DFT results

We ran vdW-DF on Co$_{3}$GeSi$_{2}$ in No. 65 (under biaxial strain of +2% in the (010) plane) and found that its magnetization M is 0.3 μB/atom.

We ran SCAN on MnCoS in No. 215 (remark: doubtful: it includes the strain energy of another functional's geometry) and found that its configurational energy (F$\bar{4}$3m ordering taken as zero) is 195.3 meV/atom.

When ZrCr$_{4}$N$_{5}$ in No. 139 is calculated with PET-OMat-S (machine-learned potential), the heat of formation is -0.7 eV/atom.

When YMn2O4 in R-3m is calculated with r²SCAN+rVV10 (remark: doubtful: it includes the strain energy of another functional's geometry), the heat of formation is -2.6 eV/atom.

We ran PET-OMAD-S (machine-learned potential) on In$_{4}$GaSb$_{5}$ in No. 160 and found that its Hill-averaged shear modulus G$_{H}$ is 20.76 GPa, its modulus of elasticity (Hill average) is 53.49 GPa, its C$_{11}$ is 73.67 GPa, its C$_{12}$ is 26.88 GPa, its C$_{13}$ is 24.67 GPa and its C$_{33}$ is 79.43 GPa.

When SnSi3O8 in R3m (at 2.5 GPa) is calculated with DFT (LDA), the volume strain ε$_{V}$ is -1.893 %.

When HfGe$_{4}$SiN$_{8}$ in No. 160 (under biaxial strain of +0.8% in the (10$\bar{1}$0) plane) is calculated with DFT-PBEsol, the volume is 10 Å³ per atom.

When WMo in No. 65 (under biaxial strain of -1.5% in the (010) plane) is calculated with DFT-PBE, the density of states N(E) averaged over approximately E$_{F}$ ± 0.2 eV is 0.529 states/eV per atom, the average v$_{F}$ is 7.537 10⁵ m/s and the average in-plane stress (σ$_{xx}$ + σ$_{yy}$)/2 (tensile > 0) is -7.618 GPa.

When TiMo$_{2}$VTe$_{8}$ in No. 6 (-3.6% biaxial strain in (001), no Poisson relaxation) is calculated with PBE+D3(BJ), the average nearest-neighbor distance ⟨d$_{NN}$⟩ is 2.688 Å, the smallest first-neighbour distance of tellurium is 2.632 Å and the maximum first-shell Te–neighbour separation r$_{max}$ is 2.776 Å.

When a free-standing 2D crystal of MnP$_{2}$GeSe$_{6}$ is calculated with DFT (LDA), the ionization energy is 5.1 eV.

We ran HSE06@PBE on BiGaO$_{3}$ in No. 74 and found that its theoretical minimum vertical band gap is 2.928 eV.

When CoRh in No. 123 (pressurized to 12 GPa) is calculated with DFT-PBE, the magnetization M is 0.9 μB/atom.

We ran DFT (r2SCAN) on Ti$_{3}$Ag in No. 221 (under biaxial strain of +1% in the (001) plane) and found that its density of states N(E) averaged over approximately E$_{F}$ ± 0.2 eV is 1.669 states/eV per atom, its average v$_{F}$ is 1.564 10⁵ m/s and its largest single-site spin moment (m$_{max}$) is 0.006 Bohr magnetons.

We ran DFT (r2SCAN) on ZrAg$_{5}$Sn$_{2}$ in No. 25 (under biaxial strain of -2% in the (100) plane) and found that its volume is 19 Å³ per atom.

When Fe$_{20}$Zn$_{2}$AlC$_{6}$ in No. 225 is calculated with DFT-PBE, the largest single-site spin moment (m$_{max}$) is 2.170 Bohr magnetons.

We ran DFT-PBEsol on Ga$_{2}$AlPAs$_{2}$ in No. 156 and found that its average electron effective mass is 0.06 m0.